First-principles data

With transition-state theory on HSE06-D3(BJ)//r2SCAN+rVV10, we obtain for the etch step (*O)2SiF2 + CF4(g) → (*O)SiF3 + *OCF3 (CF4 breaking the Si-O back bond) on α-quartz SiO2(0001) with 9.7 F per nm² (1.44 nm² cell) (remark: r2SCAN+rVV10 missed its lab check on barriers) a log10 of the reaction rate per free site in s⁻¹ from the gas phase at 1 Torr and 25 °C of -68.6, a log10 of the reaction rate per free site in s⁻¹ from the gas phase at 1 Torr and 250 °C of -38.7, a log10 of the reaction rate per free site in s⁻¹ from the gas phase at 1 Torr and 600 °C of -22.6 and a decadic logarithm of the barrier-crossing rate constant in s⁻¹ from the adsorbed state at 25 °C of -60.1.